At the r²SCAN level, C on O's site next to a vacancy of O in α-Al2O3 in R-3c (charge 0, C1 symmetry, atom: the defect's C, with 4 Al as neighbours) shows an on-site force constant (stiffest axis, with all other atoms held) of 42.6 eV/Å², an on-site force constant (middle axis, with all other atoms held) of 27.1 eV/Å² and an on-site force constant (softest axis, with all other atoms held) of 13.2 eV/Å². According to r²SCAN, the aluminum–fluorine complex (Al_Ga–Fᵢ) in GaN (charge +1, Cs symmetry, atom: the defect's Al, with 1 F and 3 N as neighbours) has an on-site force constant (stiffest axis, with all other atoms held) of 26.3 eV/Å², an on-site force constant (middle axis, with all other atoms held) of 25.2 eV/Å² and an on-site force constant (softest axis, with all other atoms held) of 13.6 eV/Å².